With MACE-MPA-0 (machine-learned potential), we obtain for the (11-20) surface of SrAuAs in P-6m2, No. 187 (8.8 Å thick film) a specific surface energy of 0.72 J m-2. Calculations on a neutral Te vacancy (site 1 of 6) in a sheet of BiIn2SbTe6 (20-atom cell) with HSE03 yield a calculated largest gap near EF of 0.991 eV and a calculated energy separation between the highest filled and lowest empty states of 0.991 eV. With r²SCAN+SOC, we obtain for the (010) surface of TiRu6Si5 in Cmmm, No. 65 (18.7 Å thick film) (remark: doubtful: it includes the strain energy of another functional's geometry) a specific surface energy of 1.62 J m-2. Calculations on the (010) surface of SnO in P212121, No. 19 (5.4 Å thick film) with DFT-PBEsol yield an electron affinity of 3.44 eV. In the lab, SnO (P4/nmm) shows an electron affinity of 3.8 eV (printed film about 4 nm thick, UPS). With DFT-HSE06, we obtain for a Sn dopant on a Si site (SnSi) (5-fold site) in BaPdSi3 in I4mm, No. 107 (site fraction 1/15) a ΔE_sub of -0.10 eV. Calculations on the (101) surface of FeCo3Ga2 in P4/mmm, No. 123 (8.1 Å thick film) with HISS yield a D(E) averaged from about 0.2 eV below to about 0.2 eV above EF of 0.227 states/eV per atom, a spin polarisation of the electronic states near the Fermi level of 27.47 % and a maximum site-projected spin moment of 3.391 μ_B. With DFT-HSE06, we obtain for elpasolite Cs2NaBiF6 a calculated largest gap near EF of 6.475 eV and a calculated energy separation between the highest filled and lowest empty states of 6.475 eV. Calculations on the (110) surface of Fr4HfTe4 in I-42m, No. 121 (10.9 Å thick film) with MS0 yield an E_vac − E_VBM of 4.02 eV. Calculations on Cd substituting for Mg in LiNbO3-type MgTiO3 in R3c (1 in 8) with B1WC yield a calculated largest gap near EF of 4.738 eV and a calculated energy separation between the highest filled and lowest empty states of 4.738 eV. When undoped MgTiO3 (R-3) is measured, the band gap is 3.7 eV (298 K). With DFT-HSE06, we obtain for a P dopant on an O site (PO) (site 4 of 5) in RbLaW2O8 in C2/m, No. 12 (site fraction 1/16) an a-axis length of 10.50 Å, a cell parameter along the b axis of 11.31 Å, a cell parameter along the c axis of 7.748 Å, a mean nearest-neighbor distance dNN of the dopant site of 2.256 Å and a per-atom volume change ΔV/V0 of 4.418 %. With DFT-PBEsol, we obtain for the (111) surface of Mg2Sc6N in Fm-3m, No. 225 (20.9 Å thick film) a D(E) averaged from about 0.2 eV below to about 0.2 eV above EF of 1.314 states/eV per atom. Calculations on the (100) surface of Zr4TaC4 in I4/m (14.5 Å film) with vdW-DF3-opt2 (remark: doubtful: it includes the strain energy of another functional's geometry) yield a specific surface energy of 2.57 J m-2.